DFT results

* K2NaNiF6 (space group I4/mmm): r2SCAN+U formation energy -2.67 eV/atom
* cubic AlSb: HSEsol formation energy -0.26 eV/atom; vs observed: formation enthalpy = -50.2 kJ/mol (zincblende, 300 K)
* NaFe4Al8 (space group I4/mmm): r2SCAN formation energy -0.19 eV/atom
* Fe6Si2P (space group P-62m): PBE formation energy -0.39 eV/atom